Simulation summary

When Mo_Si at the (113) twin boundary in C54 TiSi2 (one solute atom per 0.72 nm², substituted for Si lying 0.6 Å from the boundary plane, a and c taken as the shortest and longest axes) is calculated with r2SCAN (remark: not checked against measurements), the segregation energy from a substitutional site in bulk TiSi2 (negative if bound) is -1.25 eV.
We ran RPBE on Ru_Si at the coincidence-site interface between C54 TiSi2(001) and TiN(111) terminated by Ti (one solute atom per 1.38 nm², matched at 7:19 surface cells, rotated by 4.2°, TiN strained by -3.1% and -3.6%, with a the shortest axis and c the longest) (remark: not checked against measurements; an idealized interface, with no sites tried inside the TiN; may depend strongly on the coverage; the host has moments that may be an artifact; the interface was relaxed in a higher electronic state; the solute relaxes over 1 Å off that site) and found that its segregation energy from a substitutional site in bulk TiSi2 (negative if bound) (most stable site) is -1.99 eV.